B-type samaria / r²SCAN (remark: 4f moments left out) / net magnetic moment μ 0.00 μ_B/atom
baddeleyite-type niobium oxynitride / r2SCAN+rVV10 / D_calc 6.39 g/cm^3 / energy relative to competing phases -77 meV atom⁻¹ / atomization energy per atom 6.86 eV per atom